Q: What does DFT-PBE give for Ag2InSn (P-6m2) (remark: doubtful)?
A: The average Fermi velocity is 9.363 10⁵ m/s.

Task: estimate the DFT-PBE result for simple cubic bismuth (remark: doubtful).
Answer: average Fermi velocity 16.41 10⁵ m/s

Task: estimate the DFT-r2SCAN result for CuCd (Pm-3m) (remark: doubtful).
Answer: average Fermi velocity 13.88 10⁵ m/s

Task: estimate the DFT-PBEsol result for MgAgAuSn (F-43m) (remark: doubtful).
Answer: average Fermi velocity 9.052 10⁵ m/s

Q: What does SCAN give for TaVN2 (P4/mmm) (fixed TaNbN2 cell)?
A: The average Fermi velocity is 4.601 10⁵ m/s.

Task: estimate the DFT-r2SCAN result for NiSe (P42/mmc) (-1.5% uniaxial strain along [001]).
Answer: average Fermi velocity 2.022 10⁵ m/s, ΔE vs. the undeformed cell 1.598 meV atom⁻¹ and tension-positive uniaxial stress -2.023 GPa

Q: What does LDA (VWN) give for B2 WMo (Pm-3m) (remark: doubtful: the k-mesh, or the interpolation on it, may be too coarse)?
A: The average Fermi velocity is 6.183 10⁵ m/s.

Q: What does PBE+D3(BJ) give for PbSnNCl (R3m) (remark: doubtful)?
A: The average Fermi velocity is 4.713 10⁵ m/s.

Task: estimate the DFT-r2SCAN result for Cu2SnBi (P-6m2) (remark: doubtful).
Answer: average Fermi velocity 8.858 10⁵ m/s

Q: What does DFT-PBEsol give for RuCoAl2 (Fm-3m)?
A: The average Fermi velocity is 4.768 10⁵ m/s.

Q: What does DFT-PBEsol give for PdInSn (Amm2) (fixed CuInSn cell)?
A: The average Fermi velocity is 8.110 10⁵ m/s.

Q: What does DFT-PBEsol give for FeCoCu (P3m1) (fixed FeCoPt cell)?
A: The average Fermi velocity is 2.167 10⁵ m/s.